Calculated properties

* a-InGaZnO4, Ga atom (bonded to 5 O; 3.33 Å from the defect) at an O vacancy holding two H (charge +2; as one H on metal and a hydroxyl; the missing O was bonded to 1 In, 1 Ga and 1 Zn; nearest metals Zn at 1.9 Å, Ga at 2.0 Å, In at 2.5 Å, Ga at 2.7 Å and Ga at 3.1 Å): DFT (r2SCAN) (remark: such values missed their lab check; a learned potential made the glass) NQCC C_Q for Ga-71 -11.5 MHz, EFG asymmetry parameter η 0.53